Calculated properties

According to r2SCAN meta-GGA, As_Ga substitutional defect at a 30° Shockley partial with Ga core in GaAs in #216 (Burgers vector 1/6⟨112⟩, line along ⟨110⟩, glide plane (111), core structure: glide set, with its core atoms paired along the line, one defect per 16.0 Å of line) (remark: not checked against measurements; includes the potential of a charged line, which depends on the cell) has a core-site defect level (+2/+1) above bulk E<sub>v</sub> of 0.63 eV and a core-site defect level (+1/0) above bulk E<sub>v</sub> of 0.84 eV.
According to r2SCAN meta-GGA, substitutional O on the C site at the Si-core 30° Shockley partial in SiC in #216 (Burgers vector 1/6⟨112⟩, line along ⟨110⟩, glide plane (111), core structure: glide set, with its core atoms paired along the line, one defect per 12.3 Å of line) (remark: not checked against measurements) has a core-site defect level (+2/+1) above bulk E<sub>v</sub> of 1.20 eV, a core-site defect level (+1/0) above bulk E<sub>v</sub> of 1.24 eV, a charge transition level ε(+2/+1) in the bulk, relative to the VBM of 1.43 eV and a charge transition level ε(+1/0) in the bulk, relative to the VBM of 1.69 eV.